Compound	Symmetry	Case	experiment	Functional	Remark	Result
Cd5S2SeTe2	R3m	-	-	DFT (LDA)	-	calculated band gap 0.00 eV
Zr2VNb2N5	R3m	-	-	PET-OMAD-S (machine-learned potential)	-	lowest optical phonon at the zone centre (negative if imaginary) 104.3 cm⁻¹
SrLiSn	P63/mmc	(0001) in-plane biaxial strain of +1.5%, no out-of-plane cell relaxation	-	DFT (LDA)	doubtful	density of states within about 0.4 eV of the Fermi level 0.218 states/eV per atom
MgRuO3	Pnma	-	-	MACE-MPA-0 (machine-learned potential)	-	shear modulus (Hill average) 57.31 GPa; Young's modulus (Hill average) 155.4 GPa; energy relative to the R-3 structure -9.91 meV/atom; Poisson's ratio (Hill average) 0.356; longitudinal speed of sound in a polycrystal 6.781 km/s; transverse speed of sound in a polycrystal 3.208 km/s
Hf2Ti2AlN3	P-3m1	at 4 GPa	-	PET-OMat-S (machine-learned potential)	-	volume 12.4 Å³/atom
BiSb3Se3Te3	R3m	-0.8% strain applied along the [100] axis	-	B3LYP	-	calculated smallest direct gap 0.953 eV
IrCoGe	P63/mmc	at 3 GPa	-	optB88-vdW	-	density of states within about 0.2 eV of the Fermi level 0.685 states/eV per atom
ZnCdPbO3	P4mm	at 1.5 GPa	-	r2SCAN+rVV10	-	calculated band gap 0.00 eV
PdTaNbSe6	-	two-dimensional (2D) nanosheet, constrained to the PdTaNbS6 lattice	-	rVV10	doubtful	density of states within about 0.2 eV of the Fermi level 0.186 states/eV per atom
SnIn2Te4	-	two-dimensional (2D) nanosheet	-	DFT (LDA)	-	density of states within about 0.2 eV of the Fermi level 0.247 states/eV per atom
NaMgAlO3	C2/c	-	-	DFT-PBEsol	-	calculated band gap 2.54 eV
dhcp Pd	P63/mmc	-	-	vdW-DF2	-	density of states within about 0.2 eV of the Fermi level 2.579 states/eV per atom; mean Fermi velocity 1.934 10⁵ m/s; energy relative to the I4/mmm structure 5.25 meV/atom
CuAu-ordered GaP0.5As0.5	P-4m2	-	-	r2SCAN+D3(BJ)	-	elastic constant C33 111.2 GPa; elastic constant C44 69.10 GPa; Poisson's ratio (Hill average) 0.229; Vickers hardness (empirical estimate) 8.032 GPa; longitudinal speed of sound in a polycrystal 5.610 km/s; transverse speed of sound in a polycrystal 3.328 km/s
Li2InAs	P63/mmc	at 2 GPa	-	PET-MAD-S 1.6 (machine-learned potential)	-	volume 20.7 Å³/atom
ordered Mg0.5Cd0.5Al0.5Ga1.5O4	R3m	-	-	PBE+D3(BJ)	doubtful: it includes the strain energy of another functional's geometry	formation energy -2.13 eV/atom
tetragonal CsO2	-	(001) in-plane biaxial strain of +2%, no out-of-plane cell relaxation	-	DFT (r2SCAN)	-	lowest optical phonon at the zone centre (negative if imaginary) 115.2 cm⁻¹
Ni4AgZn5	P4/mmm	-0.75% strain applied along the [110] axis	-	DFT-PBE	-	volume 12.9 Å³/atom
InSbSeTe2	Imm2	-	-	PET-MAD-S 1.6 (machine-learned potential)	-	lowest optical phonon at the zone centre (negative if imaginary) -43.72 cm⁻¹
NiO	R-3m	-	ordered moment 2 μB (rhombohedral, for Ni, neutron diffraction), Poisson's ratio 0.278 (trigonal, single crystal, 296 K, Hill average from single-crystal constants, ultrasonic pulse), longitudinal speed of sound 6.58 km/s (trigonal, single crystal, 296 K, Hill average from single-crystal constants, ultrasonic pulse), transverse speed of sound 3.614 km/s (trigonal, single crystal, 300 K, Hill average from single-crystal constants, ultrasonic pulse), Debye temperature 571.8 K (trigonal, single crystal, 300 K, from elastic constants, ultrasonic pulse)	PBE+U	-	elastic constant C44 117.5 GPa; largest spin moment on one atom 1.710 μB; Poisson's ratio (Hill average) 0.270; longitudinal speed of sound in a polycrystal 7.276 km/s; transverse speed of sound in a polycrystal 4.083 km/s; elastic Debye temperature 637.4 K
TiMn2 Laves phase	-	(0001) in-plane biaxial strain of +2%, no out-of-plane cell relaxation	-	DFT-PBE	-	density of states within about 0.4 eV of the Fermi level 1.399 states/eV per atom; energy relative to the unstrained cell 14.64 meV/atom; mean in-plane stress, positive in tension 9.038 GPa
PtAu	P4/mmm	+0.5% biaxial strain parallel to (110)	-	DFT-PBE	-	density of states within about 0.2 eV of the Fermi level 0.808 states/eV per atom; mean Fermi velocity 4.837 10⁵ m/s; energy relative to the unstrained cell 0.208 meV/atom; mean in-plane stress, positive in tension 0.364 GPa
1T-PtSe2	P-3m1	(0001) in-plane biaxial strain of +3%, no out-of-plane cell relaxation	-	PBE+D3(BJ)	-	mean distance to the nearest neighbour 2.559 Å; shortest distance from Pt to its first shell of neighbours 2.559 Å; longest distance from Pt to its first shell of neighbours 2.559 Å
Cd3Se2Te	I4/mmm	-	-	DFT-PBEsol	without LO-TO splitting	highest zone-center phonon frequency 145 cm-1
CsZrCl3	P63/mmc	-	-	PET-OMat-S (machine-learned potential)	without LO-TO splitting	highest zone-center phonon frequency 260 cm-1